First-principles data

Mn2NiP3O9F3 (P212121) / r2SCAN+rVV10 / total magnetic moment per atom 0.00 μB/atom
zircon-type LuPO4 / PBE0 / total magnetic moment per atom 0.00 μB/atom
TaNdO4 (Cmcm) / PBE (remark: 4f moments left out) / total magnetic moment per atom 0.00 μB/atom
tsumoite (BiTe) / r2SCAN+D4 / total magnetic moment per atom 0.00 μB/atom
FeLiF3 (Fddd) / r2SCAN+U (remark: the magnetic order is undecided) / total magnetic moment per atom 0.80 μB/atom
Sr2RuH6 (Fm-3m) / PBE / total magnetic moment per atom 0.00 μB/atom
NiGd3 (Pnma) / PBE / total magnetic moment per atom 0.00 μB/atom
Y3Zn3N5 (R3m) / r2SCAN / total magnetic moment per atom 0.00 μB/atom